With MACE-MPA-0 (machine-learned potential), we obtain for Al on the Ni site (Al(Ni)) in NbNi2Si2 (niobium nickel silicide) (I4/mmm, #139) (substituted fraction x = 1/10) an energy of substitution of 1.17 eV.
Calculations on Ru on the Fe site (Ru(Fe)) in MnFeSi2 (manganese iron silicide) (P4/mmm, #123) (substituted fraction x = 1/8) with hybrid DFT (HSE06) yield an energy of substitution of -1.50 eV.
With r2SCAN+SOC, we obtain for Ta on the Nb site (Ta(Nb)) (site 2 of 2) in Ca2Nb3O8 (calcium niobium oxide) (C2/m, #12) (substituted fraction x = 1/6) (remark: doubtful: it includes the strain energy of another functional's geometry) an energy of substitution of -0.44 eV.
Calculations on Pt substituting for Au (site 3 of 3) in Pd2Au5Zn (Pbam) (1 in 20) with r2SCAN+rVV10 (remark: doubtful: it includes the strain energy of another functional's geometry) yield an energy of substitution of 0.17 eV.
With r2SCAN+rVV10, we obtain for Cr on the Al site (Cr(Al)) in delafossite CuAlO2 (R-3m, #166) (substituted fraction x = 1/16) an energy of substitution of 2.21 eV.
With DFT (r2SCAN), we obtain for K on the Sr site (K(Sr)) (site 1 of 2) in Sr2Ag2SeTeF2 (P4mm, #99) (substituted fraction x = 1/8) an energy of substitution of 2.55 eV.
With DFT (r2SCAN), we obtain for Nb on the Ta site (Nb(Ta)) (site 3 of 3) in Ta3WO6 (tantalum tungsten oxide) (R3, #146) (substituted fraction x = 1/12) an energy of substitution of -1.07 eV.
Calculations on Si substituting for As (next to 6 Nb) in TaNbCAs (P-6m2) (1 in 8) with hybrid DFT (HSE06) yield an energy of substitution of 0.51 eV.
Calculations on Sn on the Si site (Sn(Si)) (site 2 of 3) in YFe6Si6 (yttrium iron silicide) (P6/mmm, #191) (substituted fraction x = 1/18) with DFT-PBEsol yield an energy of substitution of 1.64 eV.
With DFT (LDA), we obtain for Si substituting for Ge in chalcopyrite ZnGeAs2 (I-42d) (1 in 10) (remark: doubtful: it includes the strain energy of another functional's geometry) an energy of substitution of -0.20 eV.
With hybrid DFT (HSE06), we obtain for Pt substituting for Cu in AgCu2Ga2 (P4/mbm) (1 in 12) an energy of substitution of -1.51 eV.
With DFT-PBEsol, we obtain for W on the Sc site (W(Sc)) (next to 3 C) in Sc3GaCN (P-3m1, #164) (substituted fraction x = 1/18) an energy of substitution of -1.76 eV.
Calculations on Ba on the K site (Ba(K)) (site 2 of 3) in RbK3Au2P2 (rubidium potassium gold phosphide) (Pm, #6) (substituted fraction x = 1/12) with r2SCAN+D3(BJ) (remark: doubtful) yield an energy of substitution of -0.08 eV.
With DFT (LDA), we obtain for Al on the Co site (Al(Co)) (6-fold site) in Zr4Co7Ge6 (zirconium cobalt germanide) (Im-3m, #229) (substituted fraction x = 1/14) (remark: doubtful: it includes the strain energy of another functional's geometry) an energy of substitution of 1.83 eV.
Calculations on La on the Sr site (La(Sr)) in Ba-Sr-Ca compound Ba5Sr2Ca5 (C2/m, #12) (substituted fraction x = 1/6) with AM05 (remark: doubtful: it includes the strain energy of another functional's geometry) yield an energy of substitution of 0.37 eV.
Calculations on Sc on the Ca site (Sc(Ca)) in CaCdPH (P63mc, #186) (substituted fraction x = 1/8) with DFT-PBEsol (remark: doubtful) yield an energy of substitution of 1.12 eV.
With SevenNet-l3i5 (machine-learned potential), we obtain for S on the O site (S(O)) (next to 1 Ga and 2 Ta) in GaTaO4 (gallium tantalum oxide) (Cmmm, #65) (substituted fraction x = 1/16) an energy of substitution of 4.02 eV.
With DFT (r2SCAN), we obtain for N substituting for S (site 2 of 3) in Cd2STe (P3m1) (1 in 9) an energy of substitution of 3.79 eV.
Calculations on Se substituting for Bi (8-fold site) in RuBi2O6 (C2/m) (1 in 8) with DFT-PBEsol yield an energy of substitution of 2.16 eV.
Calculations on N on the O site (N(O)) (site 2 of 3) in Sn5O6 (tin oxide) (P21/c, #14) (substituted fraction x = 1/24) with hybrid DFT (HSE06) (remark: doubtful: it includes the strain energy of another functional's geometry) yield an energy of substitution of 4.78 eV.
Calculations on Fe on the Cu site (Fe(Cu)) in Hf-Cu-Zn compound Hf3Cu2Zn3 (P-62m, #189) (substituted fraction x = 1/6) with r2SCAN+rVV10 yield an energy of substitution of -0.07 eV.
With MACE-MPA-0 (machine-learned potential), we obtain for As substituting for O (site 3 of 3) in Sr2SnO4 (P42/ncm) (1 in 16) an energy of substitution of 5.47 eV.
Calculations on Re substituting for W (next to 8 W) in W3Mo (Fm-3m) (1 in 24) with SevenNet-0 (machine-learned potential) yield an energy of substitution of -0.34 eV.
With PET-MAD-S 1.6 (machine-learned potential), we obtain for Cl on the Te site (Cl(Te)) (site 6 of 7) in ScGeSb3Te7 (P3m1, #156) (substituted fraction x = 1/28) (remark: doubtful: it includes the strain energy of another functional's geometry) an energy of substitution of -0.72 eV.